HISS run on monoclinic zirconia (space group P2₁/c), substitutional Pd on the Zr site (Pd_{Zr}), total spin moment of 1 μB in the +1 charge state and 0 μB in the 0 charge state (remark: the same atoms are lower as another defect; such values missed their lab check) finished: full width at half maximum of the emission band at 0 K for electron capture at charge +1 = 0.52 eV
HISS run on diamond cubic silicon, substitutional Te neighboring substitutional Al (Te_{Si}–Al_{Si}), total spin moment of 0 μB in the +1 charge state and 1 μB in the 0 charge state (remark: depends on the cell's size; such values missed their lab check) finished: emission bandwidth at 0 K for hole capture by a center of charge 0 = 0.06 eV